DFT results

Within r²SCAN, Ti4Fe3Co (space group Pmmm, No. 47) is found to have a NN Ti–Fe separation of 2.55 angstrom and a NN Ti–Co separation of 2.57 angstrom.